Computed values

With r²SCAN, we obtain for Sb_Ga in zinc-blende GaP (charge +2) a Sb displacement from the ideal lattice site of 0.00 Å.

Calculations on Sb_Ge in zinc-blende Ge0.5Si0.5 (ordered model, charge +1) with r²SCAN yield a Sb displacement from the ideal lattice site of 0.00 Å.